Simulation summary

CuNiPtSc in Pmmm, (111)-oriented surface, CuNiPtSc termination above CuNiPtSc by r2SCAN => out-of-plane displacement of outer scandium atoms (positive away from the slab centre) 0.10 Å, out-of-plane displacement of outer platinum atoms (positive away from the slab centre) -0.05 Å, out-of-plane displacement of outer nickel atoms (positive away from the slab centre) -0.14 Å, out-of-plane displacement of outer copper atoms (positive away from the slab centre) -0.06 Å
Nb₄S₈V in P6₃/mmc, (10-11)-oriented surface, 2 S termination above 4 Nb by r2SCAN => work function φ 3.97 eV
CTi₂Tl in P6₃/mmc by r2SCAN => DOS(E_F) (with SOC) 0.30 per eV per atom
Y5AgTe4 in I4/m, (001) surface, ending in Y5AgTe4 over Y5AgTe4 by r²SCAN+rVV10 => work function φ 3.20 eV